Cu₃Be₂F₁₃ (copper beryllium fluoride) (R3̄, #148) by r2SCAN -> crystallographic density Dx 3.57 g/cc, energy relative to competing phases 18 meV atom⁻¹, atomization energy per atom 3.96 eV per atom
lacunar spinel Ta₄GaSe₈ by r2SCAN -> crystallographic density Dx 8.32 g/cc, energy relative to competing phases 2 meV atom⁻¹, atomization energy per atom 5.10 eV per atom, Fermi-level density of states 0.56 per eV per atom
BiPt₂Te₃ (bismuth platinum telluride) (P3m1, #156) by optB86b-vdW -> crystallographic density Dx 10.65 g/cc, energy relative to competing phases -2 meV atom⁻¹, Fermi-level density of states 0.30 per eV per atom
Rb-La-Co compound Rb₇La₂Co₃ (R3̄m, #166) by r2SCAN -> crystallographic density Dx 2.41 g/cc, atomization energy per atom 2.23 eV per atom, Fermi-level density of states 0.59 per eV per atom
ScGa2 (Imma) by PBE -> crystallographic density Dx 5.62 g/cc, energy relative to competing phases 3 meV atom⁻¹, atomization energy per atom 3.69 eV per atom, Fermi-level density of states 0.59 per eV per atom
Zr-Rh compound ZrRh (Pnma, #62) by r2SCAN -> crystallographic density Dx 8.91 g/cc, atomization energy per atom 6.44 eV per atom, Fermi-level density of states 0.41 per eV per atom
hauerite (MnS2) (Pa-3) by r²SCAN+rVV10 -> crystallographic density Dx 3.62 g/cc, energy relative to competing phases 62 meV atom⁻¹, atomization energy per atom 3.94 eV per atom; vs measured: density 3.5 g/cm³ (hauerite)
Li3Cr4F12 (R-3) by r²SCAN+U -> crystallographic density Dx 3.39 g/cc, energy relative to competing phases 50 meV atom⁻¹
VTcCl₆ (vanadium technetium chloride) (R3̄, #148) by r²SCAN+U -> crystallographic density Dx 3.42 g/cc
Hg₃AsS₄Cl (P6₃mc, #186) by r²SCAN+D4 -> crystallographic density Dx 6.35 g/cc, energy relative to competing phases 9 meV atom⁻¹
Cs₂HgPt₂Se₄ (cesium mercury platinum selenide) (Fmmm, #69) by r2SCAN -> crystallographic density Dx 6.79 g/cc, energy relative to competing phases 100 meV atom⁻¹, atomization energy per atom 3.31 eV per atom
K₄MnPd₃F₁₂ (potassium manganese palladium fluoride) (P1̄, #2) by HSE06 -> crystallographic density Dx 4.11 g/cc, energy relative to competing phases 24 meV atom⁻¹